Computed values

Task: estimate the GFN1-xTB (tight binding) result for Te substituting for Se (site 4 of 5) in WMo3S3Se5 (space group Pm) (1 in 10) (remark: doubtful: it relaxed to a cell whose proportions differ from the given one's by over 8%).
Answer: theoretical largest energy gap near the Fermi level 0.985 eV and theoretical gap between the highest occupied and lowest unoccupied levels 0.985 eV

Q: What does r2SCAN give for Ni on the Bi site (Ni$_{\mathrm{Bi}}$) in rhombohedral perovskite AlBiO$_{3}$ (substitution level 1/8)?
A: The total spin magnetic moment of the cell is 3 μ_B and the highest spin moment of any atom is 1.698 μ_B.

Q: What does r2SCAN give for Cu on the Ru site (Cu$_{\mathrm{Ru}}$) in marcasite-type ruthenium dinitride (substitution level 1/8)?
A: The unit-cell edge length a is 4.038 Å, the lattice constant b is 4.872 Å, the c lattice constant is 2.749 Å, the ⟨d⟩ from the doped site to its 6 NNs is 2.127 Å and the relative change in mean atomic volume is 0.397 %.

Task: estimate the PBEsol result for the (101) face of AgLaOSe (space group P4/nmm) (film thickness 11.2 Å).
Answer: VBM depth below vacuum 3.07 eV

Q: What does PBEsol give for the (100) face of IrTaO$_{4}$ (space group C2/m) (film thickness 17.8 Å)?
A: The VBM depth below vacuum is 6.22 eV.

Q: What does LDA give for a neutral In vacancy (11-fold site) in CaMnIn5 (space group P4/mmm) (28-atom cell, from the pure elements) (remark: doubtful: it includes the strain energy of another functional's geometry)?
A: The E$_{f}$ is 1.78 eV.

Task: estimate the HSE06 result for the (001) face of Ra$_{2}$GeO$_{4}$ (space group I4/mmm) (film thickness 13.3 Å).
Answer: E$_{vac}$ − E$_{CBM}$ 0.68 eV

Task: estimate the r²SCAN+rVV10 result for a neutral Mo antisite on the W site (Mo$_{\mathrm{W}}$) (site 2 of 3) in ordered W$_{0.75}$Mo$_{0.25}$S$_{1.25}$Te$_{0.75}$ (space group P3m1) (36-atom supercell, elemental reference states).
Answer: E$_{f}$ -0.29 eV

Q: What does r2SCAN give for Ir$_{3}$Cr (space group Pm$\bar{3}$m)?
A: The D(E) averaged from about 0.4 eV below to about 0.4 eV above E$_{F}$ is 0.700 states/eV per atom, the spin polarisation of the electronic states near the Fermi level is 32.63 % and the highest spin moment of any atom is 2.432 μ_B.

Q: What does EV93 give for a (100) slab of CdBa$_{2}$B$_{2}$O$_{6}$ (thickness of about 8 Å, with substitution of the outermost Ba by Pb)?
A: The theoretical minimum direct energy gap is 2.907 eV.

Task: estimate the PET-OMat-S (machine-learned potential) result for RuFeSc$_{10}$ (space group P$\bar{1}$).
Answer: bulk modulus 59 GPa

Q: What does vdW-DF-cx give for Cu$_{2}$Ti$_{3}$O (space group P4$_{1}$32) (remark: doubtful: it includes the strain energy of another functional's geometry)?
A: The formation energy from the elements is -1.06 eV/atom.